First-principles data

Compound	Symmetry	Case	Theory	Result
Hf3NbCN3	Amm2, No. 38	(001) plane strained biaxially by -1.5%, remaining dimensions unchanged	DFT (r2SCAN)	mean nearest-neighbor separation 2.212 Å; smallest first-neighbour distance of carbon 2.193 Å; longest C bond length in the first coordination shell 2.224 Å
ZrMoS2Te2	P-6m2	on the lattice of TiMoS2Te2	r2SCAN+rVV10	mean nearest-neighbor separation 2.683 Å; average of the 6 shortest interatomic distances from the Zr site 2.912 Å
NaFeF3 (sodium iron fluoride)	Cmcm, No. 63	+2% strain along the [010] axis, no transverse cell relaxation	DFT-PBEsol	mean nearest-neighbor separation 2.117 Å; smallest first-neighbour distance of iron 2.031 Å; longest Fe bond length in the first coordination shell 2.096 Å
InCrFCl2	P4/mmm, No. 123	120° spiral magnetic order	DFT-PBEsol	mean nearest-neighbor separation 2.436 Å
SiBi4Se7	P-3m1, No. 164	(0001) plane strained biaxially by -4.5%, remaining dimensions unchanged	r2SCAN+rVV10	mean nearest-neighbor separation 2.791 Å; smallest first-neighbour distance of silicon 2.692 Å; longest Si bond length in the first coordination shell 2.692 Å
HgMoO4 (mercury molybdenum oxide)	C2/c, No. 15	cell parameters taken from MnMoO4	rVV10	mean nearest-neighbor separation 1.861 Å; average of the 4 shortest interatomic distances from the Hg site 2.291 Å
Ga2CrTeO8	Cmmm, No. 65	cell parameters taken from In2CrTeO8	DFT (r2SCAN)	mean nearest-neighbor separation 1.986 Å; average of the 6 shortest interatomic distances from the Ga site 2.084 Å
RbLaSe2 (rubidium lanthanum selenide)	R-3m, No. 166	cell parameters taken from RbLaS2	hybrid DFT (HSE06)	mean nearest-neighbor separation 3.056 Å; average of the 3 shortest interatomic distances from the Se site 2.966 Å
Ir2Pd2CoNi3Si4	Fmm2, No. 42	sheared by +1.5% between the [010] and [100] axes	DFT (r2SCAN)	mean nearest-neighbor separation 2.303 Å; smallest first-neighbour distance of cobalt 2.236 Å; longest Co bond length in the first coordination shell 2.492 Å
BaZrO3 (barium zirconium oxide)	I4/mcm, No. 140	sheared by +4.5% between the [100] and [001] axes	DFT-PBEsol	mean nearest-neighbor separation 2.237 Å; smallest first-neighbour distance of barium 2.801 Å; longest Ba bond length in the first coordination shell 3.209 Å
BaTa2As2O11	R-3m, No. 166	sheared by +1.5% between the [1-100] and [11-20] axes	DFT (r2SCAN)	mean nearest-neighbor separation 1.825 Å; smallest first-neighbour distance of arsenic 1.661 Å; longest As bond length in the first coordination shell 1.700 Å
Ta	Im-3m	+3.38% shear strain between [001] and [110]	DFT (r2SCAN)	mean nearest-neighbor separation 2.816 Å; smallest first-neighbour distance of tantalum 2.816 Å; longest Ta bond length in the first coordination shell 2.907 Å
CuIn5 intermetallic	Cmmm, No. 65	cell parameters taken from AgIn5	DFT (r2SCAN)	mean nearest-neighbor separation 3.147 Å; average of the 12 shortest interatomic distances from the Cu site 3.175 Å
CaRh3Ge2 (calcium rhodium germanide)	P6/mmm, No. 191	-3% strain along the [0001] axis, no transverse cell relaxation	DFT (r2SCAN)	mean nearest-neighbor separation 2.565 Å; smallest first-neighbour distance of calcium 3.253 Å; longest Ca bond length in the first coordination shell 3.605 Å
W3Si2 (tungsten silicide)	P4/mbm, No. 127	(001) plane strained biaxially by +2%, remaining dimensions unchanged	DFT (r2SCAN)	mean nearest-neighbor separation 2.564 Å; smallest first-neighbour distance of tungsten 2.564 Å; longest W bond length in the first coordination shell 2.608 Å
Bi8Te3	R-3m	-3% uniaxial strain along [0001], other dimensions held	r2SCAN+D3(BJ)	mean nearest-neighbor separation 3.074 Å; smallest first-neighbour distance of tellurium 3.074 Å; longest Te bond length in the first coordination shell 3.237 Å
LaNi3PtAl6	Amm2	on the lattice of LaNi3PtGa6	DFT (r2SCAN)	mean nearest-neighbor separation 2.523 Å; mean radius of the first coordination shell around the aluminum site 2.710 Å
Lu3PBi2	P-3m1	on the lattice of Y3PBi2	DFT (r2SCAN)	mean nearest-neighbor separation 3.010 Å; average of the 6 shortest interatomic distances from the Lu site 3.054 Å
In7NAs3Bi3	R3m, No. 160	cell parameters taken from In7NAs3Sb3	DFT (r2SCAN)	mean nearest-neighbor separation 2.587 Å; average of the 4 shortest interatomic distances from the Bi site 2.816 Å
Pd2Pt6Si (palladium platinum silicide)	Immm, No. 71	-1.5% strain along the [010] axis, no transverse cell relaxation	DFT (r2SCAN)	mean nearest-neighbor separation 2.670 Å; smallest first-neighbour distance of silicon 2.662 Å; longest Si bond length in the first coordination shell 2.741 Å
LiLaPd	P-62m	on the lattice of MgLaPd	DFT (r2SCAN)	mean nearest-neighbor separation 2.933 Å; average of the 12 shortest interatomic distances from the Li site 3.204 Å
tetragonal Zn3P2	-	(001) plane strained biaxially by -3%, remaining dimensions unchanged	hybrid DFT (HSE06)	mean nearest-neighbor separation 2.328 Å; smallest first-neighbour distance of phosphorus 2.302 Å; longest P bond length in the first coordination shell 2.529 Å
MgZn5Se2Te4	P3m1, No. 156	cell parameters taken from MgCd5Se2Te4	DFT-PBEsol	mean nearest-neighbor separation 2.688 Å; average of the 4 shortest interatomic distances from the Zn site 2.718 Å
Zr5Mn3 intermetallic	P4/mmm, No. 123	cell parameters taken from Ta5Mn3	DFT (r2SCAN)	mean nearest-neighbor separation 2.619 Å; mean radius of the first coordination shell around the zirconium site 2.889 Å